Calculated properties

In2SnS in I-42d, No. 122, substitutional As impurity at the Sn site, 1 of 8 replaced / DFT-r2SCAN / substitution energy E_sub: -0.21 eV
Zr2NbAu in P4/mmm, (110) surface, 9.7 Å film / DFT-r2SCAN / surface energy σ: 1.75 J/m²
Ti2Co2Cu2GaIn in P-4m2, No. 115 / DFT-r2SCAN / unit-cell edge length a: 4.207 Å / lattice parameter c: 6.085 Å / D_calc: 8.097 g cm⁻³ / average nearest-neighbor distance: 2.566 Å / average distance from In to its 8 nearest neighbors: 2.660 Å
Nb2TiSe6 in C2/m, sheet, 1 layer / r²SCAN+D3(BJ) / average nearest-neighbor distance: 2.574 Å / thickness d from the bottommost to the topmost atom: 3.308 Å / unit-cell edge length a: 3.500 Å / unit cell dimension b: 18.25 Å
Zr2TiO6 in P42/mnm / OFR2 / calculated bandgap energy: 2.71 eV
Co5Al3 in Cmmm, No. 65 / SevenNet-0 (machine-learned potential) / bulk modulus B: 171 GPa
Pt2Pd8Sn in C2/m, No. 12 / DFT-r2SCAN / cell volume per atom: 15.3 Å3/atom
BaCa2P2 in P-3m1, (10-11) surface, 10.8 Å film / r²SCAN+D3(BJ)-ATM+SOC (remark: doubtful: it includes the strain energy of another functional's geometry) / surface energy σ: 0.60 J/m²